Calculated properties

Task: estimate the DFT-r2SCAN result for SmGd3Al4O12 (space group Pm).
Answer: D_calc 7.38 g/cm^3 and energy above the convex hull of competing phases 1 meV atom⁻¹

Q: What does DFT-r2SCAN give for Ba₇Sr₈GeO₃₂ (space group No. 1)?
A: The calculated energy gap is 3.21 eV.